Calculations on a freestanding [100]-oriented nanowire, 0.75 nm in diameter, of Mo (molybdenum) in Im-3m, No. 229 (9 atoms per repeat) with RPBE on rescaled r²SCAN geometries (remark: this method missed its lab check on elements' work functions) yield a work function Φ of 3.84 eV.

Calculations on an atomic fluorine overlayer on the Ni/Si-terminated (010) surface of NiSi (b < a < c setting) (1.16 nm² cell) with rev-vdW-DF2 yield a φ (coverage 0.9 nm⁻²) of 5.17 eV, a mean atoms-in-molecules (Bader) net charge per adsorbate at 0.9 per square nanometre of -0.88 e, a φ (coverage 3.5 nm⁻²) of 5.63 eV, a mean atoms-in-molecules (Bader) net charge per adsorbate at 3.5 per square nanometre of -0.87 e, a φ (coverage 6.9 nm⁻²) of 6.32 eV and a mean atoms-in-molecules (Bader) net charge per adsorbate at 6.9 per square nanometre of -0.85 e.

Calculations on a freestanding [2-1-10]-oriented nanowire, 0.62 nm in diameter, of Ru (elemental ruthenium) in P6₃/mmc, No. 194 (6 atoms per repeat) with RPBE on rescaled r²SCAN geometries (remark: this method missed its lab check on elements' work functions) yield a work function Φ of 4.26 eV.

With rev-vdW-DF2//r²SCAN+rVV10, we obtain for initially bare Al(111), after adsorbing 14.5 H per nm² (0.83 nm² cell) (remark: a rebuilt layer, which a real surface needn't reach; r2SCAN+rVV10 missed its lab check on level shifts) a Φ of 4.49 eV and a work function change relative to the unmodified surface of 0.25 eV.

With rev-vdW-DF2, we obtain for atomic P adlayer on Al-terminated RuAl(100) (1.07 nm² cell) a φ (coverage 0.9 nm⁻²) of 3.86 eV, a mean atoms-in-molecules (Bader) net charge per adsorbate at 0.9 per square nanometre of -1.75 e, a φ (coverage 3.7 nm⁻²) of 4.88 eV, a mean atoms-in-molecules (Bader) net charge per adsorbate at 3.7 per square nanometre of -1.67 e, a φ (coverage 5.6 nm⁻²) of 5.17 eV and a mean atoms-in-molecules (Bader) net charge per adsorbate at 5.6 per square nanometre of -1.59 e.

With r²SCAN+rVV10, we obtain for Ir(111) slab, initially bare, with H surface coverage of 3.9 atoms per square nanometre (0.76 nm² cell) (remark: this method missed its lab check on level shifts) a Φ of 5.56 eV and a work function change relative to the unmodified surface of -0.09 eV.

With RPBE on rescaled r²SCAN geometries, we obtain for a free-standing (111) slab, 0.22 nm thick, of Rh (elemental rhodium) in Fm-3m, No. 225 (1 atomic layer) (remark: this method missed its lab check on elements' work functions) a work function Φ of 5.37 eV.

Calculations on a pseudomorphic Ti overlayer on single-layer MoS₂ (2 monolayers) with r²SCAN+rVV10 yield a Φ of 3.95 eV, a shortest distance between the first layer and substrate S atoms of 2.41 Å, a Bader atomic charge averaged over the first layer of 0.59 e, an abs(μ_spin) per atom (Hirshfeld, top layer) of 1.27 Bohr magnetons and an ε_d − E_F (top layer) of 1.09 eV.

With rev-vdW-DF2, we obtain for the SiH overlayer on tetragonal MoSi₂(110) (mixed Mo/Si termination) (1.25 nm² cell) a φ (coverage 13.6 nm⁻²) of 4.50 eV, a mean atoms-in-molecules (Bader) net charge per adsorbate at 13.6 per square nanometre of -0.05 e, a φ (coverage 16.8 nm⁻²) of 4.48 eV and a mean atoms-in-molecules (Bader) net charge per adsorbate at 16.8 per square nanometre of -0.04 e.

Calculations on a free-standing (100) slab, 0.54 nm thick, of Cu (copper) in Fm-3m, No. 225 (3 atomic layers) with RPBE on rescaled r²SCAN geometries (remark: this method missed its lab check on elements' work functions) yield a work function Φ of 4.39 eV.

Calculations on a free-standing (100) slab, 0.72 nm thick, of NiAl (nickel monoaluminide) in Pm-3m, No. 221 (5 atomic layers, both faces Al-terminated) with r2SCAN (remark: this method missed its lab check on elements' work functions) yield a work function Φ of 3.94 eV.

With PBEsol on rescaled r²SCAN geometries, we obtain for a free-standing (111) slab, 4.95 nm thick, of Al₃Sc (scandium trialuminide) in Pm-3m, No. 221 (21 atomic layers) (remark: this method missed its lab check on elements' work functions) a work function Φ of 4.37 eV.

With PBEsol on rescaled r²SCAN geometries, we obtain for a free-standing (110) slab, 0.68 nm thick, of WSi₂ (tungsten silicide) in I4/mmm, No. 139 (3 atomic layers, with 5.6 Cl atoms/nm² adsorbed in an ordered layer on the top face) (remark: this method missed its lab check on elements' work functions) an average work function of the top and bottom surfaces of 5.11 eV.

With rev-vdW-DF2, we obtain for the N(CH₃)₂* adlayer on Si–Ti-terminated C54-TiSi₂(131) (cell axes a < b < c) (1.11 nm² cell) (remark: a forced packing, past saturation) a φ (coverage 6.3 nm⁻²) of 3.04 eV and a mean atoms-in-molecules (Bader) net charge per adsorbate at 6.3 per square nanometre of -0.69 e.

Calculations on a free-standing (110) slab, 0.75 nm thick, of CoSi₂ (cobalt disilicide) in Fm-3m, No. 225 (4 atomic layers, with 5 H atoms/nm² adsorbed in an ordered layer on the top face) with r2SCAN (remark: this method missed its lab check on elements' work functions) yield an average work function of the top and bottom surfaces of 5.01 eV.

With r2SCAN, we obtain for a freestanding [110]-oriented nanowire, 0.57 nm in diameter, of TiN (titanium(III) nitride) in Fm-3m, No. 225 (8 atoms per repeat, as Ti4N4) (remark: this method missed its lab check on elements' work functions; magnetic here, unlike the bulk, perhaps spuriously) a work function Φ of 3.74 eV.

Calculations on CH₃ on RhAl(110) with mixed Al/Rh termination (1.01 nm² cell) with rev-vdW-DF2 (remark: the surface itself rearranges; a forced packing, past saturation; may be far too high, as forms that rebuild the surface were set aside) yield a φ (coverage 12.9 nm⁻²) of 4.32 eV and a mean atoms-in-molecules (Bader) net charge per adsorbate at 12.9 per square nanometre of -0.42 e.